Relaxed structures from a DFT study of interstitial Mo at the Frank partial of vacancy type in Si (Fd-3m)

They can include metastable forms and reference structures, such as a clean host or a free molecule. Learned potentials proposed many of the starting structures, and made any amorphous part.

The defect in the dipole's cell (MoSi616, charge -2), relaxed in r2SCAN:
617
Lattice="21.269 -20.057 -2.2998 19.0102 20.057 1.6686 0 0 15.3992" pbc="T T T"
Si 34.018 -6.078 -0.566
Si 34.03 -3.689 -0.583
Si 36.255 -2.796 -0.593
Si 31.843 -7.089 -0.53
Si 29.499 -3.436 -0.514
Si 22.999 -11.056 -0.353
Si 29.698 -10.621 -0.436
Si 25.222 -10.202 -0.385
Si 25.252 -7.857 -0.389
Si 20.74 -7.291 -0.352
Si 27.428 -6.9 -0.426
Si 20.745 -4.983 -0.355
Si 27.421 -4.563 -0.412
Si 22.949 -4.208 -0.367
Si 18.625 -1.136 -0.381
Si 18.408 -17.285 -0.303
Si 20.68 -16.534 -0.32
Si 20.712 -14.185 -0.32
Si 22.966 -13.402 -0.345
Si 16.155 -13.313 -0.279
Si 16.188 -10.95 -0.276
Si 18.47 -10.334 -0.314
Si 18.499 -8.015 -0.328
Si 14.018 -6.866 -0.28
Si 14.04 -4.535 -0.322
Si 16.348 -4.163 -0.342
Si 22.857 -1.922 -0.326
Si 25 -1.137 -0.275
Si 11.748 -9.687 -0.17
Si 24.792 1.119 -0.207
Si 11.726 -7.304 -0.145
Si 7.344 -6.035 -0.065
Si 7.38 -3.623 -0.027
Si 9.653 -2.88 -0.035
Si 0.549 0.388 0.044
Si 2.799 -0.38 0.062
Si 7.302 0.437 0.145
Si 9.539 -0.35 0.253
Si 30.853 -0.112 1.154
Si 13.192 -1.367 1.274
Si 33.104 -0.526 1.288
Si 39.681 -0.381 1.332
Si 37.433 0.386 1.318
Si 30.479 3.044 1.313
Si 30.721 -6.392 1.422
Si 30.741 -3.994 1.397
Si 32.926 -2.933 1.355
Si 15.472 -1.14 1.425
Si 32.794 3.658 1.387
Si 32.892 6.078 1.437
Si 26.377 -10.902 1.536
Si 28.561 -9.912 1.499
Si 28.6 -7.534 1.492
Si 24.127 -7.132 1.543
Si 26.338 -3.827 1.529
Si 19.66 -1.915 1.544
Si 15.44 1.124 1.524
Si 21.835 -17.292 1.602
Si 24.095 -16.497 1.589
Si 17.291 -14.126 1.636
Si 24.117 -14.136 1.577
Si 19.57 -13.426 1.609
Si 26.348 -13.273 1.551
Si 19.609 -11.084 1.606
Si 21.863 -10.316 1.576
Si 21.898 -7.979 1.569
Si 15.107 -7.74 1.638
Si 17.398 -7.234 1.599
Si 17.429 -4.937 1.582
Si 24.147 -4.794 1.552
Si 19.65 -4.221 1.571
Si 12.965 -3.649 1.602
Si 26.324 -1.486 1.607
Si 21.813 -1.145 1.584
Si 21.737 1.156 1.643
Si 17.548 1.945 1.59
Si 23.947 4.2 1.633
Si 26.24 4.608 1.628
Si 26.242 6.944 1.613
Si 28.514 7.467 1.563
Si 28.493 9.824 1.567
Si 24.064 10.998 1.625
Si 24.078 13.357 1.639
Si 12.826 -10.629 1.734
Si 15.1 -10.083 1.657
Si 28.087 0.206 1.741
Si 23.885 1.923 1.731
Si 17.356 4.222 1.674
Si 12.766 4.407 1.742
Si 19.554 5.005 1.657
Si 19.537 7.312 1.674
Si 14.98 7.794 1.718
Si 21.773 8.046 1.651
Si 15.009 10.153 1.727
Si 21.785 10.365 1.656
Si 17.235 11.038 1.695
Si 17.261 13.391 1.7
Si 19.516 14.187 1.677
Si 19.543 16.538 1.689
Si 21.817 17.294 1.678
Si 10.649 -6.353 1.805
Si 10.658 -3.938 1.849
Si 12.79 6.782 1.761
Si 10.55 10.57 1.783
Si 8.397 -6.961 1.854
Si 3.959 -3.543 1.928
Si 6.232 -2.795 1.916
Si 10.683 3.134 1.941
Si 6.211 3.651 1.948
Si 6.221 6.042 1.922
Si 8.402 7.036 1.888
Si 6.181 -0.385 2.046
Si 3.94 0.406 1.999
Si 3.973 2.797 1.962
Si 10.561 0.671 2.235
Si 29.792 -0.857 3.084
Si 12.609 -0.124 3.141
Si 34.114 0.397 3.223
Si 31.859 -7.112 3.338
Si 34.029 -6.09 3.3
Si 34.045 -3.702 3.281
Si 29.592 -3.262 3.321
Si 36.267 -2.8 3.265
Si 36.332 -0.402 3.256
Si 33.977 2.817 3.29
Si 36.254 3.563 3.288
Si 29.61 4.04 3.337
Si 29.7 -10.624 3.419
Si 27.461 -6.833 3.424
Si 27.496 -4.466 3.438
Si 16.479 -1.899 3.367
Si 14.224 1.577 3.44
Si 29.602 6.443 3.429
Si 31.851 7.04 3.376
Si 18.4 -17.281 3.542
Si 20.677 -16.53 3.529
Si 20.714 -14.179 3.53
Si 22.971 -13.393 3.505
Si 23.008 -11.043 3.497
Si 18.467 -10.339 3.535
Si 25.236 -10.178 3.465
Si 18.496 -8.019 3.521
Si 25.275 -7.822 3.463
Si 20.737 -7.293 3.497
Si 20.742 -4.983 3.493
Si 14.038 -4.542 3.527
Si 16.346 -4.167 3.505
Si 22.945 -4.207 3.477
Si 22.867 -1.917 3.493
Si 18.627 -1.139 3.456
Si 25.006 -1.114 3.504
Si 18.566 1.16 3.511
Si 27.322 3.691 3.537
Si 25.157 7.797 3.542
Si 25.155 10.141 3.543
Si 27.423 10.721 3.503
Si 16.16 -13.324 3.572
Si 16.184 -10.959 3.574
Si 14.015 -6.874 3.568
Si 24.969 1.15 3.623
Si 20.709 1.934 3.557
Si 13.969 3.859 3.64
Si 20.654 4.241 3.573
Si 16.158 4.812 3.609
Si 22.869 4.965 3.562
Si 16.148 7.138 3.633
Si 22.875 7.266 3.571
Si 18.372 7.994 3.604
Si 18.387 10.326 3.614
Si 20.639 11.103 3.586
Si 20.664 13.442 3.597
Si 16.115 14.13 3.63
Si 22.94 14.152 3.572
Si 16.134 16.496 3.63
Si 18.392 17.298 3.619
Si 11.748 -9.702 3.677
Si 11.723 -7.315 3.703
Si 27.273 1.362 3.657
Si 11.654 7.473 3.7
Si 11.689 9.859 3.702
Si 13.868 10.868 3.66
Si 13.892 13.243 3.658
Si 7.342 -6.03 3.791
Si 7.378 -3.62 3.827
Si 9.652 -2.879 3.816
Si 9.545 6.307 3.812
Si 2.8 -0.378 3.915
Si 0.551 0.389 3.898
Si 7.35 2.871 3.877
Si 9.536 3.88 3.861
Si 7.3 0.438 3.996
Si 9.538 -0.349 4.104
Si 30.757 0.32 4.986
Si 13.196 -1.37 5.122
Si 32.985 -0.447 5.11
Si 30.744 -3.956 5.236
Si 32.908 -2.893 5.195
Si 39.694 -0.381 5.195
Si 37.452 0.389 5.188
Si 30.588 2.908 5.23
Si 32.858 3.647 5.248
Si 28.563 -9.901 5.349
Si 28.603 -7.514 5.341
Si 30.724 -6.372 5.264
Si 15.478 -1.141 5.272
Si 32.895 6.073 5.285
Si 24.09 -16.494 5.44
Si 24.117 -14.133 5.428
Si 26.349 -13.268 5.401
Si 26.38 -10.893 5.387
Si 21.86 -10.32 5.426
Si 21.891 -7.986 5.419
Si 17.393 -7.239 5.448
Si 24.118 -7.141 5.392
Si 17.424 -4.941 5.431
Si 24.127 -4.811 5.399
Si 19.645 -4.224 5.418
Si 26.317 -3.865 5.377
Si 12.964 -3.652 5.45
Si 19.66 -1.918 5.381
Si 21.814 -1.151 5.412
Si 15.436 1.123 5.365
Si 17.544 1.943 5.426
Si 26.255 6.916 5.45
Si 28.541 7.383 5.372
Si 28.506 9.767 5.398
Si 21.827 -17.29 5.455
Si 17.29 -14.13 5.492
Si 19.568 -13.428 5.461
Si 19.605 -11.088 5.456
Si 15.095 -10.093 5.507
Si 15.102 -7.748 5.487
Si 26.117 -1.562 5.493
Si 21.757 1.15 5.469
Si 23.914 1.903 5.526
Si 17.357 4.221 5.52
Si 23.951 4.182 5.479
Si 26.249 4.578 5.458
Si 19.555 5.004 5.502
Si 19.536 7.312 5.521
Si 21.771 8.045 5.498
Si 21.784 10.365 5.504
Si 17.234 11.038 5.545
Si 24.062 11 5.471
Si 24.077 13.359 5.488
Si 19.515 14.188 5.528
Si 19.543 16.539 5.541
Si 21.816 17.297 5.528
Si 12.821 -10.643 5.584
Si 12.767 4.406 5.592
Si 12.79 6.782 5.612
Si 14.979 7.794 5.569
Si 15.009 10.153 5.579
Si 10.558 10.555 5.645
Si 17.261 13.391 5.551
Si 8.402 -6.981 5.694
Si 10.65 -6.359 5.652
Si 10.658 -3.941 5.697
Si 27.745 0.144 5.731
Si 8.403 7.034 5.742
Si 3.957 -3.541 5.778
Si 6.229 -2.789 5.766
Si 3.971 2.798 5.815
Si 10.684 3.134 5.791
Si 6.211 3.651 5.801
Si 6.221 6.041 5.774
Si 6.178 -0.381 5.898
Si 3.937 0.407 5.854
Si 10.565 0.671 6.084
Si 29.707 -0.68 6.851
Si 12.614 -0.125 6.988
Si 34.024 -6.065 7.143
Si 34.028 -3.666 7.131
Si 29.587 -3.16 7.126
Si 36.261 -2.796 7.114
Si 36.296 -0.399 7.097
Si 34.059 0.392 7.069
Si 36.262 3.56 7.148
Si 31.856 -7.092 7.184
Si 16.488 -1.9 7.214
Si 33.99 2.812 7.169
Si 29.612 3.968 7.231
Si 31.848 7.023 7.229
Si 23.009 -11.039 7.347
Si 29.701 -10.617 7.267
Si 25.239 -10.168 7.316
Si 25.279 -7.809 7.311
Si 20.728 -7.301 7.347
Si 27.47 -6.809 7.275
Si 20.73 -4.993 7.343
Si 27.504 -4.431 7.284
Si 22.93 -4.218 7.329
Si 18.639 -1.141 7.303
Si 18.56 1.158 7.343
Si 14.231 1.576 7.288
Si 29.604 6.397 7.271
Si 27.432 10.689 7.336
Si 18.389 -17.282 7.408
Si 20.671 -16.531 7.385
Si 20.712 -14.179 7.383
Si 22.971 -13.391 7.356
Si 16.154 -13.329 7.427
Si 16.179 -10.964 7.426
Si 18.462 -10.345 7.386
Si 18.488 -8.025 7.371
Si 14.013 -6.876 7.417
Si 14.037 -4.542 7.376
Si 16.345 -4.167 7.354
Si 22.776 -1.935 7.364
Si 24.885 -1.12 7.408
Si 20.701 1.932 7.375
Si 27.303 3.687 7.388
Si 20.652 4.239 7.417
Si 22.866 4.961 7.404
Si 22.878 7.262 7.411
Si 25.162 7.795 7.372
Si 25.157 10.137 7.381
Si 20.638 11.103 7.435
Si 20.663 13.443 7.447
Si 22.938 14.155 7.42
Si 11.747 -9.706 7.526
Si 24.846 1.147 7.499
Si 13.971 3.857 7.489
Si 16.159 4.81 7.457
Si 16.149 7.136 7.483
Si 18.372 7.992 7.452
Si 18.387 10.326 7.463
Si 13.872 10.862 7.517
Si 13.899 13.236 7.519
Si 16.12 14.128 7.485
Si 16.139 16.494 7.487
Si 18.395 17.298 7.474
Si 11.722 -7.317 7.551
Si 7.342 -6.03 7.626
Si 27.126 1.382 7.604
Si 11.658 7.466 7.556
Si 11.696 9.85 7.561
Si 7.379 -3.619 7.669
Si 9.654 -2.879 7.663
Si 7.352 2.87 7.728
Si 9.538 3.878 7.712
Si 9.547 6.305 7.664
Si 2.799 -0.378 7.772
Si 0.549 0.39 7.761
Si 7.304 0.438 7.846
Si 9.542 -0.35 7.952
Si 30.678 0.333 8.885
Si 13.204 -1.368 8.97
Si 32.927 -0.435 8.97
Si 39.664 -0.38 9.046
Si 37.405 0.387 9.046
Si 30.711 -6.339 9.098
Si 30.713 -3.905 9.07
Si 32.89 -2.879 9.056
Si 15.486 -1.14 9.12
Si 32.843 3.642 9.118
Si 32.889 6.067 9.143
Si 26.349 -13.266 9.25
Si 26.38 -10.89 9.236
Si 28.563 -9.896 9.196
Si 28.603 -7.508 9.189
Si 24.115 -7.141 9.241
Si 24.123 -4.811 9.247
Si 26.311 -3.861 9.226
Si 15.446 1.124 9.213
Si 30.571 2.895 9.16
Si 28.544 7.356 9.224
Si 28.509 9.75 9.242
Si 21.833 -17.29 9.302
Si 24.094 -16.494 9.288
Si 17.281 -14.132 9.349
Si 24.119 -14.132 9.277
Si 19.562 -13.43 9.312
Si 19.603 -11.089 9.306
Si 21.858 -10.321 9.275
Si 21.888 -7.987 9.268
Si 15.1 -7.747 9.338
Si 17.391 -7.24 9.299
Si 17.42 -4.942 9.281
Si 19.64 -4.227 9.271
Si 12.967 -3.649 9.299
Si 19.64 -1.921 9.25
Si 26.074 -1.564 9.348
Si 21.786 -1.15 9.299
Si 21.675 1.15 9.318
Si 17.556 1.941 9.273
Si 23.937 4.193 9.33
Si 26.233 4.612 9.294
Si 19.554 5.002 9.348
Si 26.245 6.939 9.289
Si 21.773 8.042 9.341
Si 21.785 10.362 9.35
Si 24.061 11.002 9.311
Si 24.077 13.36 9.331
Si 12.818 -10.641 9.435
Si 15.093 -10.092 9.358
Si 23.805 1.92 9.382
Si 17.358 4.218 9.368
Si 12.771 4.4 9.443
Si 19.537 7.309 9.367
Si 14.983 7.789 9.421
Si 15.013 10.147 9.432
Si 17.237 11.037 9.398
Si 17.263 13.39 9.406
Si 19.517 14.188 9.38
Si 19.543 16.539 9.395
Si 21.817 17.296 9.382
Si 8.399 -6.963 9.531
Si 10.651 -6.353 9.5
Si 10.66 -3.938 9.546
Si 12.795 6.774 9.464
Si 10.558 10.566 9.492
Si 3.961 -3.545 9.627
Si 6.233 -2.795 9.614
Si 27.678 0.152 9.593
Si 10.687 3.131 9.641
Si 6.212 3.654 9.649
Si 6.222 6.045 9.623
Si 8.405 7.038 9.59
Si 6.184 -0.385 9.746
Si 3.946 0.407 9.702
Si 3.973 2.799 9.662
Si 10.569 0.668 9.934
Si 29.613 -0.71 10.752
Si 12.62 -0.124 10.838
Si 31.846 -7.09 11.016
Si 34.015 -6.065 10.988
Si 34.009 -3.668 10.992
Si 29.554 -3.174 10.987
Si 36.242 -2.794 10.967
Si 36.236 -0.396 10.959
Si 33.969 0.388 10.964
Si 36.235 3.557 11.012
Si 29.7 -10.622 11.112
Si 27.463 -6.821 11.124
Si 27.494 -4.449 11.13
Si 16.481 -1.897 11.072
Si 14.24 1.575 11.139
Si 33.948 2.812 11.053
Si 29.601 6.388 11.14
Si 31.842 7.024 11.085
Si 18.399 -17.283 11.25
Si 20.676 -16.53 11.229
Si 20.714 -14.179 11.231
Si 22.971 -13.392 11.205
Si 23.008 -11.04 11.196
Si 18.466 -10.338 11.235
Si 25.237 -10.172 11.165
Si 18.493 -8.019 11.221
Si 25.275 -7.815 11.159
Si 20.732 -7.297 11.197
Si 20.733 -4.99 11.193
Si 14.04 -4.537 11.226
Si 16.347 -4.164 11.206
Si 22.932 -4.216 11.182
Si 22.8 -1.932 11.235
Si 18.628 -1.138 11.17
Si 18.547 1.161 11.209
Si 20.684 1.937 11.25
Si 27.282 3.756 11.219
Si 29.604 3.953 11.18
Si 25.15 7.817 11.213
Si 25.152 10.154 11.225
Si 27.425 10.717 11.163
Si 16.154 -13.314 11.282
Si 16.185 -10.952 11.277
Si 14.017 -6.868 11.267
Si 24.915 -1.115 11.301
Si 24.761 1.151 11.321
Si 13.974 3.854 11.341
Si 20.646 4.244 11.269
Si 16.162 4.806 11.308
Si 22.86 4.968 11.258
Si 16.154 7.132 11.333
Si 22.872 7.269 11.262
Si 18.376 7.989 11.302
Si 18.391 10.322 11.314
Si 20.642 11.1 11.284
Si 20.667 13.439 11.296
Si 16.116 14.132 11.335
Si 22.942 14.15 11.269
Si 16.129 16.498 11.341
Si 18.387 17.299 11.324
Si 11.749 -9.69 11.374
Si 11.725 -7.306 11.401
Si 27.001 1.483 11.361
Si 11.659 7.467 11.401
Si 11.696 9.851 11.405
Si 13.87 10.869 11.361
Si 13.892 13.247 11.363
Si 7.344 -6.035 11.479
Si 7.381 -3.623 11.521
Si 9.654 -2.88 11.514
Si 9.548 6.304 11.511
Si 2.801 -0.38 11.613
Si 0.552 0.389 11.597
Si 7.352 2.869 11.576
Si 9.539 3.878 11.559
Si 7.306 0.437 11.695
Si 9.543 -0.351 11.802
Si 13.196 -1.367 12.823
Si 30.706 -6.363 12.938
Si 30.702 -3.947 12.921
Si 32.867 -2.882 12.919
Si 32.799 -0.452 12.866
Si 39.677 -0.382 12.879
Si 30.434 0.123 12.895
Si 37.427 0.387 12.867
Si 28.56 -9.909 13.042
Si 28.598 -7.529 13.036
Si 15.476 -1.141 12.976
Si 32.816 3.669 13.011
Si 32.889 6.085 13.003
Si 28.515 7.452 13.033
Si 21.833 -17.292 13.149
Si 24.094 -16.497 13.136
Si 24.117 -14.136 13.126
Si 26.348 -13.272 13.098
Si 26.377 -10.9 13.084
Si 21.862 -10.316 13.125
Si 21.896 -7.979 13.117
Si 17.401 -7.229 13.15
Si 24.124 -7.131 13.091
Si 17.429 -4.933 13.133
Si 24.141 -4.793 13.095
Si 19.649 -4.219 13.123
Si 26.333 -3.827 13.072
Si 19.652 -1.914 13.107
Si 15.444 1.124 13.073
Si 17.552 1.943 13.14
Si 26.216 4.666 13.128
Si 26.23 6.984 13.133
Si 28.497 9.813 13.069
Si 17.29 -14.128 13.193
Si 19.568 -13.427 13.16
Si 19.607 -11.085 13.155
Si 15.106 -10.068 13.208
Si 15.11 -7.728 13.188
Si 12.966 -3.649 13.15
Si 26.233 -1.495 13.193
Si 21.801 -1.143 13.159
Si 27.79 0.323 13.203
Si 21.69 1.159 13.186
Si 30.521 3.04 13.227
Si 17.358 4.22 13.223
Si 23.934 4.204 13.186
Si 19.555 5.004 13.204
Si 19.538 7.311 13.222
Si 21.774 8.045 13.196
Si 21.786 10.364 13.203
Si 17.237 11.036 13.245
Si 24.065 10.997 13.169
Si 24.079 13.356 13.186
Si 19.518 14.186 13.227
Si 19.544 16.537 13.241
Si 21.818 17.294 13.228
Si 12.834 -10.608 13.286
Si 23.825 1.929 13.253
Si 12.77 4.402 13.292
Si 12.794 6.777 13.312
Si 14.983 7.791 13.267
Si 15.012 10.15 13.277
Si 10.553 10.568 13.33
Si 17.263 13.389 13.252
Si 8.4 -6.969 13.391
Si 10.65 -6.354 13.352
Si 10.659 -3.938 13.397
Si 8.404 7.035 13.436
Si 3.961 -3.546 13.477
Si 6.233 -2.796 13.464
Si 3.942 0.405 13.548
Si 3.974 2.797 13.511
Si 10.685 3.133 13.491
Si 6.212 3.651 13.497
Si 6.222 6.042 13.471
Si 6.182 -0.386 13.594
Si 10.565 0.67 13.784
Si 29.893 -1.164 14.737
Si 12.612 -0.123 14.69
Si 34.046 0.384 14.742
Si 36.289 -0.399 14.777
Si 16.478 -1.896 14.922
Si 33.989 2.808 14.884
Si 36.258 3.559 14.853
Si 31.847 7.071 14.936
Mo 29.374 1.273 15.046
Si 14.231 1.576 14.993
Si 26.982 1.576 15.013
Si 27.292 3.852 15.048
Si 29.586 4.327 14.974
Si 29.552 6.649 14.987
Si 27.426 10.709 15.031
Si 18.56 1.163 15.07
Si 20.701 1.938 15.119
Si 20.648 4.244 15.125
Si 22.86 4.972 15.114
Si 22.874 7.272 15.119
Si 25.156 7.805 15.088
Si 25.154 10.145 15.09
Si 20.642 11.101 15.136
Si 20.666 13.44 15.146
Si 22.942 14.15 15.121
Si 13.971 3.857 15.191
Si 16.16 4.81 15.16
Si 16.151 7.137 15.183
Si 11.655 7.473 15.248
Si 18.375 7.992 15.154
Si 11.689 9.859 15.25
Si 18.389 10.324 15.164
Si 13.868 10.867 15.206
Si 13.891 13.242 15.204
Si 16.114 14.13 15.18
Si 16.132 16.496 15.181
Si 18.39 17.297 15.168
Si 7.351 2.87 15.426
Si 9.537 3.88 15.409
Si 9.546 6.307 15.36
